{"compound": "triclinic AuPdF5", "space_group": "P-1, no. 2", "system": "(01-1) face, terminated by F over F and PdAuF", "method": "r²SCAN", "moment within spheres of topmost atoms (Pd) [μB]": 1.26}
{"compound": "kagome Fe3Sn2", "space_group": "R-3m", "system": "neutral Fe vacancy, Fe-rich", "method": "r²SCAN", "unrelaxed formation energy [eV]": 0.91, "change of net moment [μB]": -1.6}
{"compound": "tetragonal Bi2O2S", "space_group": "I4/mmm, no. 139", "system": "point defect V_{O}", "method": "r2SCAN with HSE06 band edges", "remark": "further charges may be stable; By its imaginary polar vibration the perfect crystal would distort at 0 K, and these numbers are for the undistorted form", "transition level above valence band (+2/0) [eV]": 1.52, "transition level below conduction band (+2/0) [eV]": 0.04}
{"compound": "Ba3Sc2O6", "space_group": "I4/mmm", "system": "(103) surface, ending in Ba over 2 O", "method": "r²SCAN", "outer atoms move out from slab middle (Ba) [Å]": -0.19}